Simulation summary

## (11-20)-oriented Co3NiAl3 surface (R3m), 5.3 Å film
r2SCAN results
net magnetic moment μ: 0.83 μB/atom

## Ga2Te5 (I4/m), Sn substituting for Te (4-fold site), 1 in 20
MACE-MPA-0 (machine-learned potential) results
substitution energy E_sub: -0.26 eV

## (110)-oriented VMoRu surface (P4/nmm), 8.5 Å film
r²SCAN+SOC results
computed E_gap: 0.00 eV

## Sc2HfIr3 (P4/mmm)
PBEsol results
DOS within ~0.2 eV of EF: 0.372 states/eV per atom
G_VRH: 75.54 GPa
Hill-averaged Young's modulus: 199.4 GPa
elastic tensor component C11: 285.5 GPa
elastic tensor component C12: 115.7 GPa
elastic tensor component C13: 149.8 GPa

## Rh4Co (C2/m)
PET-OMat-S (machine-learned potential) results
G_VRH: 131.9 GPa
Hill-averaged Young's modulus: 327.2 GPa
elastic tensor component C11: 415.1 GPa
elastic tensor component C12: 120.8 GPa
elastic tensor component C13: 100.4 GPa
elastic tensor component C33: 416.2 GPa

## Ca2CoC (I-42d), Sr atom occupying a Ca lattice site, 1 in 12
r²SCAN+SOC results
DOS within ~0.4 eV of EF: 0.590 states/eV per atom

## W2B (tungsten hemiboride) (I4/mcm), N atom occupying a B lattice site, 1 in 8
PBEsol results
DOS within ~0.4 eV of EF: 0.537 states/eV per atom

## ordered In0.25Ga0.75Se (P63mc), Cd atom occupying a Ga lattice site (site 3 of 3), 1 in 18
r²SCAN+D4 results
remark: doubtful
total magnetic moment per cell: 0.125 μ_B
max. atomic spin moment ms: 0.019 μ_B